{"compound": "Sc3GaN", "space_group": "Pm-3m, No. 221", "method": "r²SCAN", "mean atomic volume [Å³/atom]": 16.7}
{"compound": "Bi2In2Se5", "space_group": "P-3m1, No. 164", "method": "r2SCAN+rVV10", "mean atomic volume [Å³/atom]": 27.1}